Compound & Space group & Case & Method & Remark & Result \\
\hline
Bi$_3$O$_3$(AsO$_4$) & R3m & - & DFT (r2SCAN) & - & effective mass of electrons 1.10 m0 \\
TiMo$_2$NiP$_4$ & P$\bar{3}$m1 & - & DFT (r2SCAN) & - & atomic volume 14.1 Å^3/atom \\
Cs$_2$MnPdBr$_6$ & Fm$\bar{3}$m & - & hybrid DFT (HSE06) & - & largest sphere-integrated Mn moment magnitude 4.41 μB; largest sphere-integrated Pd moment magnitude 1.14 μB \\
HfNiSb & P$\bar{6}$m2 & - & DFT (r2SCAN) & - & mean atoms-in-molecules (AIM) basin volume for Hf 15.2 Å^3; mean atoms-in-molecules (AIM) basin volume for Ni 15.8 Å^3; mean atoms-in-molecules (AIM) basin volume for Sb 23.6 Å^3 \\
MgPd$_2$As & Cmcm & - & DFT (r2SCAN) & - & atomic volume 16.4 Å^3/atom \\
Sr2ErPaS6 & P21/c & - & r2SCAN+rVV10 shifted to the HSE06 gap & - & index of refraction at 12° to the a-axis for a wavelength of 589 nm 2.50; index of refraction at 589 nm for light polarized 46° from the c-axis 2.52; refractive index n$_b$ at 589 nm 2.53 \\
BaZnS2 & Pnma & - & r2SCAN+rVV10 & - & bulk elastic modulus 56 GPa \\
La2MgAu4Si3 & P-4m2 & - & DFT (r2SCAN) & - & reflectance at a wavelength of 450 nm 51 %; reflectance at a wavelength of 550 nm 50 %; reflectance at a wavelength of 633 nm 47 %; reflectance at a wavelength of 650 nm 47 % \\
ordered W$_{0.375}$Mo$_{0.625}$ & Amm2 & - & DFT (r2SCAN) & - & product of resistivity and electron mean free path along the least favourable axis 9.02 ×10⁻¹⁶ Ω m² \\
TaNbInC & P-3m1 & - & DFT (r2SCAN) & metallic, and in good metals electrons carry most of the heat & electronic thermal conductivity from the Wiedemann–Franz law at 300 K 30 W m⁻¹ K⁻¹; Pugh's ratio B/G 1.66; longitudinal sound velocity 5.50 km/s; shear-wave speed c$_s$ 3.18 km/s; Debye-averaged speed of sound 3.53 km/s; Θ$_D$ 420 K; minimum lattice thermal conductivity 1.1 W m⁻¹ K⁻¹ \\
Y3Ag3In8 & Immm & - & DFT (r2SCAN) & - & In 5p PDOS per atom integrated over occupied states 2.3; indium 5p band centre (filled states only, Fermi level at zero) -3.23 eV \\
tetragonal BaLi2Se4Sn & I-42m & 119Sn Mössbauer spectrum & r2SCAN+rVV10 & - & Sn IS vs. CaSnO$_3$ or SnO$_2$ 1.52 mm/s; Sn quadrupole splitting 0.02 mm/s; Sn-site V$_{zz}$ -0.28 ×10²¹ V/m²; tin electric field gradient (EFG) asymmetry parameter 0.00 \\
La$_4$Ni$_3$Sb$_8$ & I$\bar{4}$2m & - & r2SCAN+rVV10 & - & reflectance at a wavelength of 450 nm 40 %; reflectance at a wavelength of 550 nm 42 %; reflectance at a wavelength of 633 nm 46 %; reflectance at a wavelength of 650 nm 48 % \\
Ge$_3$As$_2$P & C2/m & - & r2SCAN + SOC & - & spin splitting of the valence band 0.00 meV; spin-splitting parameter α of the valence band 0.00 eV Å; conduction-electron spin splitting 0.00 meV; conduction-band spin-splitting coefficient α 0.00 eV Å \\
KBaY(BO$_3$)$_2$ & R3m & - & DFT (r2SCAN) & - & K 3p PDOS per atom integrated over occupied states 6.0; centre of gravity of the occupied K 3p states with respect to the top of the valence band -12.22 eV; Ba 5p PDOS per atom integrated over occupied states 5.9; centre of gravity of the occupied Ba 5p states with respect to the top of the valence band -11.19 eV; Y 4d PDOS per atom integrated over occupied states 1.2; centre of gravity of the occupied Y 4d states with respect to the top of the valence band -3.45 eV \\
Zr3NbAl12 & P4mm & - & DFT (r2SCAN) & - & bulk elastic modulus 116 GPa \\
MnCu3 & Pm-3m & - & DFT (r2SCAN) & - & elastic stiffness constant C$_{11}$ 172 GPa; elastic stiffness constant C$_{12}$ 119 GPa; elastic stiffness constant C$_{44}$ 84.8 GPa \\
Y$_2$ZnRhO$_6$ & P2$_1$/c & - & hybrid DFT (HSE06) & - & largest sphere-integrated Rh moment magnitude 0.58 μB \\
Cu$_{15}$Al$_4$Sn & P4/mmm & - & DFT (r2SCAN) & - & electronic density of states N(E$_F$) with SO coupling 0.26 per eV per atom \\
face-centered cubic Th & - & - & DFT (r2SCAN) & - & reflectance at a wavelength of 450 nm 81 %; reflectance at a wavelength of 550 nm 75 %; reflectance at a wavelength of 633 nm 73 %; reflectance at a wavelength of 650 nm 74 % \\
triclinic BiTaO$_4$ & - & - & DFT (r2SCAN) & - & elastic stiffness constant C$_{45}$ -4.4 GPa; elastic stiffness constant C$_{46}$ -4.7 GPa; elastic stiffness constant C$_{56}$ -7.2 GPa \\
RaCd$_2$P$_2$ & P$\bar{3}$m1 & - & r2SCAN+rVV10 shifted to the HSE06 gap & - & long-wavelength index of refraction 3.17; high-frequency relative permittivity 10.0; n(589 nm) 3.81; long-wavelength Δn 0.068; Δn at 589 nm 0.095; E$_{onset}$ (direct absorption, α = 1/μm) 1.34 eV \\
Cu$_2$FeBr$_6$ & C2/c & - & hybrid DFT (HSE06) & - & calculated minimum vertical gap between the valence and conduction bands 0.44 eV \\
C$_3$H$_3$O$_2$N$_4$I & P$\bar{1}$ & - & r2SCAN+rVV10 & - & C–H nearest-neighbor distance 1.09 Å; O–N nearest-neighbor distance 1.22 Å; d$_{NN}$(N–N) 1.30 Å; C–N nearest-neighbor distance 1.35 Å; C–I nearest-neighbor distance 2.06 Å \\
Fr5I2Cl3 & C2/m & - & r2SCAN+rVV10 & - & I 5p PDOS per atom integrated over occupied states 5.7; centre of gravity of the occupied I 5p states with respect to the top of the valence band -0.25 eV; Cl 3p PDOS per atom integrated over occupied states 5.8; centre of gravity of the occupied Cl 3p states with respect to the top of the valence band -0.86 eV \\
AcAl$_2$ & P6/mmm & - & DFT (r2SCAN) & - & product of resistivity and electron mean free path along the least favourable axis 24.9 ×10⁻¹⁶ Ω m² \\
Y$_5$Pt$_2$In & I4/mcm & - & DFT (r2SCAN) & - & average indium spin moment with its induced spin polarisation included 0.06 μB \\
Ba$_2$DyBiO$_6$ & Fm$\bar{3}$m & - & DFT (r2SCAN) & - & Bi 6p PDOS per atom integrated over occupied states 1.1; centre of gravity of the occupied Bi 6p states with respect to the top of the valence band -3.59 eV; O 2p PDOS per atom integrated over occupied states 5.1; centre of gravity of the occupied O 2p states with respect to the top of the valence band -1.42 eV \\
La$_4$Fe$_3$In$_{16}$ & P4/mmm & - & DFT (r2SCAN) & - & magnetization M 0.00 μB per atom \\
η-Ta$_2$N$_3$ & - & - & DFT (r2SCAN) & - & mass density 13.5 g cm⁻³ \\
Ba$_2$Mg$_{12}$Si$_7$ & P$\bar{6}$ & - & r2SCAN + SOC & - & r2SCAN gap with SOC 0.07 eV \\
Ba2Cu2Ga & Immm & - & DFT (r2SCAN) & - & Ba-site V$_{zz}$ -2.63 ×10²¹ V/m²; barium electric field gradient (EFG) asymmetry parameter 0.17; Ba quadrupolar coupling constant C$_Q$ (absolute value) 15.0 MHz; highest Ba NQR frequency 7.53 MHz; Cu-site V$_{zz}$ 4.26 ×10²¹ V/m²; copper electric field gradient (EFG) asymmetry parameter 0.59 \\